Simulation summary

We ran r²SCAN+rVV10 on the reaction O-H* + Hf(NMe2)4 → O-Hf(NMe2)3* + HNMe2 (Hf(NMe2)4 = tetrakis(dimethylamido)hafnium) at a full inhibitor layer of benzotriazole (bound by benzotriazole + OH* → C6H4N3* + H2O; 4.2 per nm²) on OH-terminated amorphous HfO2 (6.7 OH nm⁻²) (surface cell area 1.19 nm²) (remark: not checked against measurements; a higher saddle may lie on the way; a surface atom is drawn up, over an unknown barrier; an unconfirmed saddle; one patch of a glass that a learned potential made) and found that its energy of the transition state with respect to the separated reactants is 2.52 eV, its reaction barrier from the adsorbed state is 3.38 eV and its change in transition-state energy due to the inhibitor (inhibited − uninhibited, most favorable site on each) is 4.58 eV.
When the reaction Ru(EtCp)2 → C14H17Ru* + H* (by C-H scission, on the surface's metal atoms; Ru(EtCp)2 = bis(ethylcyclopentadienyl)ruthenium) at a full inhibitor layer of octylphosphonic acid (bound by OctPO3H2 → PC8H18O3* + ½ H2; 5.0 per nm²) on bare TiN(100) (1.78 nm² cell, gas at 10 Pa) is calculated with transition-state theory on rev-vdW-DF2//r²SCAN+rVV10 (remark: not checked against measurements; from a constrained structure, not a true saddle; with estimated vibrations), the log10 of the reaction probability per impingement at T = 250 °C is -34.8.